First-principles data

Calculations on a neutral Pt vacancy (site 2 of 3) in Pt5Al (P4/mmm) (54-atom cell) with DFT-r2SCAN yield a density of states within about 0.4 eV of the Fermi energy of 0.922 states/eV per atom.